Calculated properties

Formula  Case  Theory  Remark  Apparent activation energy relative to the separated reactants [eV]
amorphous TiO₂ surface bearing 4.1 OH groups per nm²  reaction [C4H9S]* + Ru(EtCp)2 → EtCp* + [C4H9S]Ru(EtCp) (Ru(EtCp)2 = bis(ethylcyclopentadienyl)ruthenium) at a full inhibitor layer of butanethiol (bound by BuSH + OH* → C4H9S* + H2O; 2.7 per nm²), 1.46 nm² cell  r²SCAN+rVV10  not checked against measurements; from a constrained structure, not a true saddle; one patch of a glass that a learned potential made; the constraint may raise the top; the products lie above the transition state  1.14